Calculated properties

Within r2SCAN ΔSCF, the (F_C + Ga_Si) complex in 4H-SiC (space group P63mc) (4H polytype, charge 0, on the Si site with 4 C at 1.89 to 1.90 Å and the C site with 4 Si at 1.89 Å, atom: F with 1 Si at 1.66 Å and 1 Ga at 2.07 Å, part of the defect) (remark: such values missed their lab check, which had only other elements) is found to have a F 1s core-level shift with respect to F_C in the +1 charge state of -1.12 eV, a F 1s initial-state CLS vs. F_C (q = +1) of -1.20 eV and a final-state relaxation contribution to the F 1s BE shift (reference: F on the C sublattice at charge +1) of 0.08 eV.
Within r2SCAN ΔSCF on r2SCAN+rVV10 geometries, an F atom (bonded to S, and to Ru of the surface; one of 2 alike) of intact adsorbed SF4 on adsorbate-free Ru(0001) (coverage 0.99 per nm²) (remark: not checked against measurements; at best metastable, as a reacted form is lower) is found to have a ΔEB(F 1s) + Φ(adsorbate-free surface), relative to gaseous SF4 F bonded to S at 1.66 Å of -3.93 eV, an initial-state part of the F 1s shift (relative to F bonded to S in gaseous SF4, F-S 1.66 Å, after adding the adsorbate-free surface's work function) of -0.15 eV and a final-state (screening) part of the F 1s shift (relative to F bonded to S in gaseous SF4, F-S 1.66 Å, after adding the adsorbate-free surface's work function) of -3.78 eV.
An F atom (bonded to Mo, and to 2 Hf of the surface) of intact adsorbed MoF6 on clean (001)-oriented monoclinic HfO2 surface (coverage 0.95 per nm²) was studied in PBEsol ΔSCF on r2SCAN+rVV10 geometries (remark: not checked against measurements; the surface is metastable, as it has a lower form; partly dissociated, with a bond stretched by over 18%; at best metastable, as a reacted form is lower; a bond of the surface opens), where its chemical shift ΔEb of the fluorine 1s binding energy relative to fluorine bonded to molybdenum in MoF6 vapour equals -2.12 eV.
Within HSE06 ΔSCF on r2SCAN+rVV10 geometries, an F atom (in a molecule with no bond to the surface; bonded to C; F-C 1.35 Å; one of 2 alike) of intact adsorbed hexafluorobutadiene on amorphous Al2O3 with 7.2 OH per nm² (coverage 0.90 per nm²) (remark: not checked against measurements; one small patch, and a learned potential made the glass; the surface is metastable, as it has a lower form) is found to have a F 1s CLS relative to the F atom bonded to C in gas-phase C4F6, d(F–C) 1.35 Å of -1.25 eV.
Within HSE06 ΔSCF on r2SCAN geometries, the (F_O + V_Ti) complex in antiferrodistortive SrTiO3 (charge -3, on the O site with 2 Ti at 1.96 Å and 4 Sr at 2.67 to 2.85 Å, atom: F with 1 Ti at 2.03 Å and 4 Sr at 2.54 to 2.79 Å, part of the defect) (remark: such values missed their lab check, which had only other elements) is found to have a F 1s core-level shift with respect to F_O in the +1 charge state of -0.95 eV.
An F atom (bonded to Al of the surface; one of 2 alike) of reacted ClF3 (split into Cl (on Al and Ni) and 3 × F (on Al)) on bare (110) face of NiAl (coverage 1.08 per nm²) was studied in RPBE ΔSCF on r2SCAN+rVV10 geometries (remark: not checked against measurements; other products may be lower), where its ΔEB(F 1s) + Φ(adsorbate-free surface), relative to the average over 3 F bonded to Cl in gaseous ClF3 equals -5.08 eV.
An F atom (bonded to C; one of 2 alike) of intact adsorbed CF3 on bare (100) face of TiN (coverage 0.86 per nm²) was studied in PBEsol ΔSCF on r2SCAN+rVV10 geometries (remark: not checked against measurements; the hole is probably overscreened in this small cell), where its F 1s BE shift (after adding the work function of the surface without adsorbates, reference: F attached to H in HF vapor) equals -4.03 eV.
An F atom (in a molecule with no bond to the surface; bonded to C; one of 3 alike) of intact adsorbed CF3COOH on Si(100)(2×1) with 0.5 ML OH and 0.5 ML H paired on each dimer, with OH confined to one side of the row (coverage 0.85 per nm²) was studied in HSE06 ΔSCF on r2SCAN+rVV10 geometries (remark: not checked against measurements; the surface is metastable, as it has a lower form; at best metastable, as a reacted form is lower), where its chemical shift ΔEb of the fluorine 1s binding energy relative to fluorine bonded to carbon in CF3COOH vapour equals -1.41 eV.
Within HSE06 ΔSCF on r2SCAN+rVV10 geometries, an F atom (bonded to C; F-C 1.35 Å; one of 5 alike) of intact adsorbed hexafluorobutadiene on bare amorphous InGaZnO4 substrate (coverage 0.86 per nm²) (remark: not checked against measurements; one small patch, and a learned potential made the glass; a bond of the surface opens) is found to have a core-level F 1s binding-energy shift relative to F bonded to C in gaseous C4F6, a mean over 5 such atoms of -2.10 eV.
Within PBEsol ΔSCF on r2SCAN+rVV10 geometries, an F atom (bonded to C; one of 6 alike) of intact adsorbed hexafluoroacetylacetone (enol) on hydroxyl-covered hexagonal La2O3(0001) bearing 10.0 OH groups per square nanometer (coverage 0.83 per nm²) (remark: not checked against measurements; one of several forms of this termination; the surface is metastable, as it has a lower form; a bond of the surface opens; a little less sure, as it converged slowly) is found to have a F 1s binding energy shift with respect to F bonded to C in Hhfac vapor, average of 6 like atoms of -2.46 eV.